Calculated properties

Compound & Space group & Case & Method & Remark & Result \\
\hline
monoclinic zirconium dioxide & P2$_1$/c & point defect $\mathrm{Co_{Zr}}$, total magnetic moment 4 μB for q = -1 and 3 μB for q = -2 & DD-r2SCAN & such values missed their lab check & emission width at 0 K (electron capture at charge -1) 0.56 eV \\
Hf$_3$Ni$_7$ & P$\bar{1}$ & structure optimized with r2SCAN, axes chosen so that c > b > a & r2SCAN + Boltzmann transport with a constant relaxation time & this method missed its lab check on Hall coefficients for a constant mean free path & ordinary weak-field Hall coefficient at 295 K (negative if electron-like) (averaged over directions) 3.95 ×10⁻¹⁰ m³/C \\
copper (Cu) & Fm$\bar{3}$m & foreign Al atom on the (100) crystal face, surface: vicinal (9 $\bar{1}$ 1), unreconstructed, step direction: [011], terrace width: 11.4 Å, line density: 1 Al per 7.6 Å of step, site: step edge, substituting Cu & GGA-PBEsol & converged only to about 0.04 eV & change in the work function from the clean surface's -0.03 eV \\
non-crystalline HfO$_2$ with 6.7 OH groups per square nanometre and Ru(EtCp) grafted onto O by reaction of 1,1′-diethylruthenocene with a surface O-H group (EtCpH eliminated) & - & reaction Ru(EtCp)* + H2 → RuH* + EtCpH, 1.19 nm² supercell & rev-vdW-DF2//r2SCAN+rVV10 & not checked against measurements; one patch of a glass that a learned potential made; other bonds change too & reaction energy (from the separated reactants to the separated products) 2.39 eV \\
O$_2$/α-MoO$_3$(010) (clean surface) & - & not dissociated, surface concentration 0.77E14 cm-2 & r2SCAN+rVV10 & - & net Bader charge on the adsorbate 0.00 e; vacuum level shift on adsorption -0.05 eV; magnitude of the adsorbate's Hirshfeld spin moment 1.97 μB \\
AuAl & P2$_1$/m & complex of one Al atom on an Au site and one Au vacancy, unit cell angle β = 92° & RPBE & the same calculation in r2SCAN missed its lab check on diffusion in compounds; a lower path may exist; the path runs obliquely to this direction & migration barrier (across (100)) 1.09 eV; activation energy of diffusion, formation plus migration (across (100), stoichiometric crystal at 300 °C) 2.29 eV; migration barrier counted from the lowest metastable state on its path (across (100)) 1.05 eV; migration barrier (across (001)) 1.09 eV; activation energy of diffusion, formation plus migration (across (001), stoichiometric crystal at 300 °C) 2.29 eV; migration barrier counted from the lowest metastable state on its path (across (001)) 1.05 eV \\
2H-WSe$_2$ (space group P63/mmc) doped with 2.0×10²¹ cm⁻³ arsenic occupying 6.25% of the selenium sites & - & ordered uncharged dopants in a bulk layered crystal, r2SCAN+rVV10-optimized lattice of the undoped material, spin-orbit effects ignored & HSE06 on r2SCAN+rVV10 geometries & not checked against measurements & magnetic moment per dopant 0.33 μB; magnetic moment on As 0.04 μB; magnetic moment on As's neighbors 0.17 μB \\
Ta & Im-3m & interstitial C, under 1 bar each of CH4 and H2, if no compound forms & r2SCAN meta-GGA & this method missed its lab check on heats of solution; beyond the dilute limit, so only a formal value & log10 of the solubility in C atoms per host atom (100 °C) 9.6; log10 of the solubility in C atoms per host atom (400 °C) 7.8; log10 of the solubility in C atoms per host atom (800 °C) 7.2 \\
non-crystalline In–Ga–Zn oxide with [In]:[Ga]:[Zn] = 1:4:1 & - & O atom (bonded to 1 In and 2 Ga; 3.35 Å from the defect) at an O vacancy (charge +2; the missing O was bonded to 1 In and 2 Ga; nearest metals Ga at 2.4 Å, In at 2.5 Å, Ga at 2.9 Å, Ga at 2.9 Å and Ga at 3.3 Å) & r2SCAN meta-GGA & not checked against measurements; a learned potential made the glass; without the cell's charged background, about 0.2 eV higher per unit of positive charge; with the core hole its sign may differ & initial-state O 1s binding-energy shift (relative to its element's mean in the defect-free film) 0.75 eV; initial-state O 1s binding-energy shift (relative to the same atom without the defect) 0.56 eV \\
non-crystalline In–Ga–Zn oxide with [In]:[Ga]:[Zn] = 2:2:1 & - & O atom (bonded to 2 In, 1 Ga and 1 Zn at 1.87 to 2.33 Å), pristine, quenched model 4 & r2SCAN with semicore states & such values missed their lab check; a learned potential made the glass & quadrupole coupling C_Q of ¹⁷O -2.54 MHz \\
monoclinic (P21/c) ZrO2 with Mg on 3.12% of the cation sites and compensating vacancies on 1.56% of the O sites & - & clamped to the polar phase's (111) plane at +1% biaxial strain, in its own lowest orientation, one quasi-random Zr31MgO63 cell & HSE06 on r2SCAN+rVV10 geometries & not checked against measurements; the monoclinic phase is strongly distorted & energy relative to the polar Pca21 film 25.6 meV per formula unit \\
underdense amorphous InGaZnO$_4$ of density 5.24 g/cm³ & - & O atom (bonded to 2 Ga and 1 Zn; 3.61 Å from the defect) at an O vacancy (charge 0; the missing O was bonded to 1 In, 1 Ga and 1 Zn; nearest metals Zn at 1.6 Å, Ga at 1.8 Å, In at 2.5 Å, Zn at 2.6 Å and In at 3.1 Å) & r2SCAN meta-GGA & such values missed their lab check; a learned potential made the glass & quadrupole coupling C_Q of ¹⁷O 4.81 MHz; field-gradient asymmetry η 0.52 \\
gas-phase dissociative ionization e⁻ + SiCl3(OtBu) → SiCl3⁺ + OtBu + 2 e⁻ & - & - & r2SCAN-D4//ωB97X-D3(BJ) & not checked against measurements & thermochemical threshold energy at 0 K 12.72 eV \\
amorphous SiO$_2$ with 4.1 OH/nm² & - & reaction C2H5O* + H2 → EtOH + H* at a full inhibitor layer of ethanol (bound by EtOH + OH* → C2H5O* + H2O; 3.4 per nm²), lateral cell area 1.45 nm², under 10 Pa of gas & transition-state theory on HSE06-D3(BJ)//r2SCAN+rVV10 & r2SCAN+rVV10 missed its lab check on layers' densities and losses; one patch of a glass that a learned potential made; the saddle covers only part of the step; the slab has a lower form & Arrhenius activation energy of the reaction from the adsorbed state (250 °C) 2.23 eV; log10 of the rate constant of the reaction from the adsorbed state in s⁻¹ (250 °C) -11.4; log10 of the reverse rate constant in s⁻¹ (250 °C) -0.2; log10 of the reaction probability per collision (250 °C) -23.4 \\
loss of one H atom from adsorbed CH$_2$CNH to the surface, forming CH$_2$CN* and H*, on Si-terminated TaSi$_2$(10$\bar{1}$2) & - & - & rev-vdW-DF2 & not checked against measurements & reaction energy (each species adsorbed separately) 0.20 eV \\
GaN(0001), with OH on three in four of the top Ga atoms and H2O on the rest & - & etch step *Ga + *OH + HCl(g) → *Ga-Cl + H2O(g) (HCl turning OH into H2O), 1.05 nm² cell & rev-vdW-DF2//r2SCAN+rVV10 & not checked against measurements; a better way to the gas may need less; other bonds change too; the polar slab has an unscreened field; the surface is metastable, as it has a lower form & desorption energy of the gaseous product 0.37 eV \\
H$_2$S on clean Ir(111) & - & not dissociated, surface concentration 0.98E14 cm-2 & r2SCAN+rVV10 & at best metastable, as a reacted form is lower in r2SCAN+rVV10 & deformation energy of the surface 0.10 eV; deformation energy of the adsorbate 0.01 eV; interaction energy of the deformed adsorbate and surface -1.33 eV; nonlocal dispersion term of the adsorption energy -0.25 eV; zero-point energy change on adsorption 0.09 eV; highest harmonic wavenumber of the adsorbate 2554 cm-1 \\
molybdenum (Mo) & Im$\bar{3}$m & freestanding [100]-oriented nanowire, 1.26 nm in diameter,, 25 atoms per unit cell, T = 300 K, transport along the wire axis & PBEsol on rescaled r2SCAN geometries & not checked against measurements & ballistic conductance (Fermi level shifted by -0.2 eV) 22.5 G₀; ballistic conductance (Fermi level shifted by -0.1 eV) 22.2 G₀; ballistic conductance (Fermi level shifted by +0.1 eV) 19.7 G₀; ballistic conductance (Fermi level shifted by +0.2 eV) 18.5 G₀ \\
bare TiN(100) surface & - & reaction HCOOH → CHO2* + H* (by C-H scission, on the surface's metal atoms), 1.16 nm² supercell & optB88-vdW//r2SCAN+rVV10 & not checked against measurements & reaction energy (from the separated reactants to the adsorbed products, with the surface annealed) -0.50 eV \\
C_Si in IrSi(011) (Si termination, depth 4.5 Å) & - & unit cell with b < a < c & rev-vdW-DF2 & - & height of C above the clean surface's top atoms -4.70 Å; displacement of C from the lattice site 0.46 Å; distance from C to the nearest Ir 2.08 Å; Bader charge of C -0.47 e; largest displacement of a host atom 0.37 Å \\
tetragonal ZrO$_2$ in P42/nmc with non-compensating O vacancies at 4.69% of the O sites & - & fully relaxed Zr$_{32}$O$_{61}$ supercell & r2SCAN+rVV10 & - & mean Bader charge of Zr 2.59 e; mean Bader charge of O -1.36 e \\
amorphous In-Ga-Zn oxide (In:Ga:Zn = 4:2:3) & - & O atom (bonded to 2 In and 1 Ga at 1.92 to 2.14 Å), defect-free, quenched sample 2 & LAK on r2SCAN geometries & such values missed their lab check; a learned potential made the glass & quadrupole coupling C_Q of ¹⁷O 6.00 MHz \\
polar orthorhombic (Pca21) HfO2 with La on 6.25% of the cation sites, Y on 6.25% of the cation sites and compensating vacancies on 3.12% of the O sites & - & stress-free, one quasi-random Hf28La2Y2O62 cell, uniform polarization reversal with the polar and spacer layers swapping roles & r2SCAN meta-GGA & the same calculation in r2SCAN+rVV10 missed its lab check; real films switch at far lower fields & intrinsic coercive field from the path's steepest slope (forward) 10.1 MV/cm; intrinsic coercive field from the path's steepest slope (backward) 6.7 MV/cm \\
added Be atom in a-Si$_3$N$_4$ & - & total charge 0, sample mean over the set of cells & r2SCAN+rVV10 on r2SCAN geometries & not checked against measurements; a learned potential made the glass; the guest binds to a flaw of the glass in some cells; a lower path may be missing & barrier to migrate 10 Å from its lowest site 3.19 eV \\